According to HSEsol, a (100)-oriented surface of CuKO2 (Cmcm, no. 63) (6.7 Å film) has a computed energy gap of 2.1 eV. According to r2SCAN+SOC, a (110)-oriented surface of BaGaPd (P213, no. 198) (9.6 Å film) has a computed energy gap of 0.0 eV. According to DFT-HSE06, a (001)-oriented surface of Ag3Au2Zn6 (C2/m, no. 12) (10.0 Å film) has a computed energy gap of 0.0 eV. At the DFT-HSE06 level, Mn3RhTe8 (R-3m, no. 166) shows a computed energy gap of 0.0 eV. According to DFT-HSE06, the (010) surface of BiInO3 (Pna21) (5.6 Å film) has a computed energy gap of 3.9 eV. According to DFT-HSE06, Al2O5Sr2 (Ima2, no. 46) has a computed energy gap of 4.7 eV. According to N12-SX, the (11-20) surface of InAl3As4 (P3m1) (10.2 Å film) has a computed energy gap of 2.0 eV. According to revTPSS, Ag6CsRbSe4 (Cm, no. 8) has a computed energy gap of 0.2 eV.